{"formula": "Y2AsO", "sg": "R-3m", "xc": "r2SCAN+rVV10", "bulk modulus [GPa]": 109}
{"formula": "orthorhombic lithium tantalate", "sg": "Pnma, no. 62", "xc": "HSE06", "formation energy [eV/atom]": -2.7, "experimental value": "LiTaO3 (hexagonal, R3c): formation enthalpy -1419.2 kJ/mol (298 K)"}
{"formula": "high-temperature hexagonal barium aluminate", "case": "gap: HSE06", "xc": "the Bethe-Salpeter equation (on r2SCAN's bands)", "binding energy of the lowest singlet exciton by the Bethe-Salpeter equation [eV]": 0.832, "height of the first bright exciton above the lowest singlet [meV]": 733, "separation of the lowest singlet from the first that isn't dark [meV]": 0.000, "height of the lowest singlet exciton above the lowest triplet [meV]": 89.0}
{"formula": "rhombohedral ZrNa2I6", "sg": "R-3, no. 148", "xc": "HSE06+D3", "computed band gap [eV]": 2.5}
{"formula": "Mg2VN3", "sg": "C2/c", "xc": "r2SCAN", "volume [Å³/atom]": 9}
{"formula": "Cu32Cd15PdO64", "sg": "P1", "xc": "r2SCAN+U", "remark": "the magnetic order is undecided", "magnetic moment [μB/atom]": 0.0}
{"formula": "(130)-oriented monoclinic CaBa4LiSi8B4O28 surface", "sg": "Cm, no. 8", "xc": "r2SCAN", "remark": "perhaps lowered by a distortion", "surface energy [J/m2]": 1.0}
{"formula": "(101)-oriented orthorhombic Sm2BaTe4 surface", "sg": "Pnma, no. 62", "xc": "r2SCAN+rVV10", "surface energy [J/m2]": 0.7}